DFT results

compound & symmetry & system & method & remark & result \\
\hline
gas-phase reaction AsH2(NEtMe) → AsH3 + MeN=CHMe & - & - & ωB97M(2)//PBE0-D3(BJ) & not checked against measurements & ΔH(298 K) of reaction 42.8 kJ mol⁻¹ \\
adsorbed Mo(CO)6 on an unsupported MoS2 monolayer & - & molecular adsorbate, areal density 0.72 nm⁻² & RPA@PBEsol//r2SCAN+rVV10 & not checked against measurements & ΔE$_{ads}$ (negative means binding) -0.34 eV \\
diamond cubic elemental silicon & - & substitutional Se (Se$_{Si}$), charge +2 & r2SCAN & - & nearest-neighbor Se–Si distance (4 Si atoms) 2.51 Å; Se–Si stretching force constant for the 4 nearest Si neighbors 2.5 eV/Å² \\
Ru–Ag pair (neutral atoms, isolated) & - & lowest electronic state found, relative to the separate atoms & scalar-relativistic ωB97M-V & not checked against measurements & interaction potential at an internuclear distance of 0.35 Å 8236.1 eV; interaction potential at an internuclear distance of 0.4 Å 5640.9 eV; interaction potential at an internuclear distance of 0.45 Å 4020.6 eV; interaction potential at an internuclear distance of 0.5 Å 2967.3 eV; interaction potential at an internuclear distance of 0.6 Å 1695.8 eV; interaction potential at an internuclear distance of 0.7 Å 981.6 eV \\
amorphous SiO2 with 4.1 OH per nm² & - & etch step (*O)3SiF + H2O(g) → (*O)2SiF(OH) + *OH (H2O breaking the Si-O back bond), at a site where one Si atom starts bonded to F at 1.58, O at 1.60, O at 1.61, O at 1.64 Å, 1.45 nm² cell & rev-vdW-DF2//r2SCAN+rVV10 & not checked against measurements; one patch of a glass that a learned potential made; one site of one small amorphous model; the reference surface relaxed to a lower form; the surface is metastable, as it has a lower form & adsorption energy E$_{ads}$ prior to reaction, with negative values for exothermic adsorption -0.64 eV; ΔE$_{rxn}$ (separated reactants → product) -1.39 eV; best-site reaction energy, ΔE$_{r}$, with the separated reactants as the zero of energy -1.45 eV \\
Li–Mo pair (neutral atoms, isolated) & - & lowest electronic state found & scalar-relativistic r2SCAN & - & highest occupied one-electron energy level at an internuclear separation of 2.4 Å -3.51 eV \\
bare wurtzite ZnO(10-10) & - & ordered monolayer of the phosphonic acid C8H19O3P (R-PO(OH)2 → RPO3H* + H*, R = octyl, H* on a surface anion), 3.98 molecules per nm², 2 per cell & rev-vdW-DF2 & this kind of calculation missed its lab check; a proton has passed between the heads, so the equation gives their average form & SAM thickness (uncoated surface's top atom to molecules' top atom, H atoms excluded) 10.8 Å \\
α-Al2O3 & R-3c & F on O's site next to F on O's site, in its lowest form at each charge & HSE06 & the pair may not be bound; its two charges lie on unlike sites or axes; not checked against measurements & (2+/0) level relative to the valence band maximum 6.63 eV; dε(+2/0)/dP, referenced to the VBM 20 meV/GPa; pressure coefficient of E$_{C}$ − ε(+2/0) 31 meV/GPa \\
amorphous oxide with a metal composition of In:Ga:Zn = 1:4:1 & - & O atom (bonded to 3 Ga; 3.27 Å from the defect) at an O vacancy (charge 0; the missing O was bonded to 3 Ga; nearest metals Ga at 1.6 Å, Ga at 1.7 Å, Ga at 2.4 Å, Ga at 2.8 Å and Ga at 3.2 Å) & r2SCAN & such values missed their lab check; a learned potential made the glass & ¹⁷O QCC (C_Q) 5.90 MHz; EFG asymmetry parameter η 0.55 \\
gaseous Si(allyl)Cl3⁻ & - & doublet, anion of: (allyl)trichlorosilane & ωB97X-D3(BJ) & - & minimum Si–C distance between central atom and ligand 1.905 Å; longest centre–ligand distance r$_{max}$(Si–C) 3.777 Å; minimum Si–Cl distance between central atom and ligand 2.122 Å; longest centre–ligand distance r$_{max}$(Si–Cl) 2.289 Å; smallest Cl–Si–Cl bond angle 98 degrees; widest angle at silicon between two Si–Cl bonds 158 degrees \\
the gas-phase reaction Ir(EtCp)(CO)2 → Ir(CO)2 + EtCp & - & - & ωB97M-V//PBE0-D3(BJ) & not checked against measurements; spin-orbit coupling is treated only roughly & enthalpy change for the reaction at 298 K 381.6 kJ mol⁻¹ \\
Si0.5Ge0.5(100)-(2×1), with one H on each dimer atom & - & etch step H2O2(g) → H2O (near the surface, with no covalent bond to it) + O (on its neighbour Ge and the site's own Si), with the surface's Ge-Si parted (the first reaction of H2O2 near the Si-Ge dimer bond of (*Ge)2(*GeH)SiH), at a site where one Si atom starts bonded to H at 1.49, Ge at 2.38, Ge at 2.39, Ge at 2.44 Å, 1.22 nm² cell & RPBE//r2SCAN+rVV10 & r2SCAN+rVV10 missed its lab check on barriers; another bond may react more easily; one random arrangement of the alloy & energy barrier from the adsorbed state 0.84 eV; transition state energy with respect to the separated reactants 0.94 eV; activation energy of the reverse reaction 4.20 eV; overall energy barrier (largest energy rise from any state to any later state) 0.94 eV \\
W & Im-3m & Nb on W's site at the ⟨100⟩ edge dislocation, Burgers vector ⟨100⟩, line along ⟨011⟩, glide plane (011), one defect per 8.9 Å of line & r2SCAN on PBEsol geometries & this method missed its lab check & E$_{b}$ to the dislocation, positive if attractive 0.58 eV \\
gas-phase reaction ZnH(NEtMe) → ZnH(NHMe) + C2H4 & - & - & r2SCAN-D4//PBE0-D3(BJ) & not checked against measurements & Δ‡H at 298 K (one step) 258.0 kJ mol⁻¹ \\
SiCl3F adsorbed on Si-terminated Mo3Si(110) & - & - & optB88-vdW//rev-vdW-DF2 & the same calculation in rev-vdW-DF2 missed its lab check on binding energies & free energy of adsorption with harmonic vibrational contributions at 200 °C and 10 Pa 0.69 eV; free energy of adsorption with harmonic vibrational contributions at 300 °C and 10 Pa 0.93 eV; free energy of adsorption with harmonic vibrational contributions at 400 °C and 10 Pa 1.16 eV \\
gaseous AlH2(OtBu) & - & name: (tert-butoxo)dihydridoaluminium & binary-encounter-Bethe (BEB) theory on Hartree-Fock orbitals with an ωB97M-V threshold & not checked against measurements & total ionization cross section at an incident electron energy of 100 eV 14.9 Å²; total ionization cross section at an incident electron energy of 200 eV 11.9 Å²; total ionization cross section at an incident electron energy of 500 eV 6.95 Å²; total ionization cross section at an incident electron energy of 1000 eV 4.21 Å² \\
the reaction PF* → F* + P* on Ru/Si-terminated CsCl-type RuSi(110) & - & - & harmonic transition-state theory on rev-vdW-DF2 & this method missed its lab check on barriers & lg(k$_{fwd}$/s⁻¹) at 200 °C 9.4; lg(k$_{fwd}$/s⁻¹) at 300 °C 10.0; lg(k$_{fwd}$/s⁻¹) at 400 °C 10.4; log10 of the reverse rate constant in s⁻¹ at 300 °C, per site at unit coverages 5.7 \\
aqueous reaction of the HF$_{2}$⁻ ion with Ti(OH)$_{3}$-NH$_{2}$ (a model cluster for the oxidised surface of titanium nitride) that breaks the Ti–N bond & - & 3 further explicit waters, etchant at 1 mol/L, a path on which the metal first binds the new group & ωB97M-V/SMD//B3LYP-D4 & this method missed its lab check; includes the metal's uptake of water; the metal may hold too few waters & free energy of the product complex with respect to the isolated reactants at 25 °C -53.0 kJ mol⁻¹ \\
hexagonal CaHg$_{2}$ & P6/mmm & - & r2SCAN + Boltzmann transport with electron-phonon scattering & this method missed its lab check on Hall coefficients for a constant mean free path & weak-field ordinary Hall coefficient at 295 K with the magnetic field along the a axis 0.831 ×10⁻¹⁰ m³/C; ordinary Hall coefficient R$_{0}$ in the low-field limit (T = 295 K, H ∥ c, negative for electrons) 5.55 ×10⁻¹⁰ m³/C; orientation-averaged normal Hall coefficient at 295 K (low field, negative for n-type conduction) 2.40 ×10⁻¹⁰ m³/C; phonon-limited Hall mobility at 295 K from direction-averaged transport coefficients 10 cm²/Vs \\
a-In-Ga-O (cation ratio In:Ga = 3:1) & - & O atom (bonded to 3 In; 1.68 Å from the defect) at an O vacancy holding two H (charge +2; as one H on metal and a hydroxyl; the missing O was bonded to 1 In and 2 Ga; nearest metals In at 1.8 Å, Ga at 1.8 Å, Ga at 2.7 Å, Ga at 2.9 Å and Ga at 3.5 Å) & HSE06 on r2SCAN geometries & such values missed their lab check; a learned potential made the glass & ¹⁷O QCC (C_Q) 5.04 MHz \\
bare Ru(0001) & - & surface Ru atom (bonded to 9 Ru, and to Si of the adsorbate; level with the adsorbate-free surface's top heavy atom) beside reacted SiMeCl3 (split into CH3Cl2Si (on Ru) and Cl (on Ru)), coverage 0.99 per nm² & r2SCAN ΔSCF on r2SCAN+rVV10 geometries & its lab check passed, but had no case like this; other products may be lower & Fermi-referenced Ru 3d5/2 XPS binding energy calibrated to a single measured peak 279.58 eV; XPS chemical shift of Ru 3d5/2 from the substrate component -0.41 eV; initial-state term of ΔE$_{B}$(Ru 3d5/2) relative to the substrate line -0.47 eV; final-state (screening) contribution to the Ru 3d5/2 binding energy shift from the substrate line 0.06 eV \\
gaseous Al(nPr)Cl2 & - & name: dichloro(propyl)aluminium & ωB97X-D3(BJ) & - & net atomic charge of aluminum in the Hirshfeld scheme 0.52 e; Hirshfeld charge on the propyl ligand -0.08 e; Hirshfeld partial charge on each chlorine atom -0.22 e \\
Si–O bond cleavage in Si(OH)$_{3}$-OSi(OH)$_{3}$ (a cluster model of SiO$_{2}$) by aqueous F⁻ in the presence of NH$_{4}$⁺ & - & 3 further explicit waters, etchant at 1 mol/L, its parts already together, associative path & PBE0-D3(BJ)/SMD//B3LYP-D4 & this method missed its lab check & ΔG‡ at 25 °C (maximum rise in G from the reactants or any prior minimum) 57.2 kJ mol⁻¹; log10 of the Eyring rate constant per bond (s⁻¹) at 25 °C and 1 M preassociated etchant 2.8 \\
gas-phase dissociative electron attachment e⁻ + CuCl(PMe3) → Cu(PMe3) + Cl⁻ & - & - & ωB97M-V//ωB97X-D3(BJ) & not checked against measurements & 0 K thermochemical threshold energy 1.61 eV \\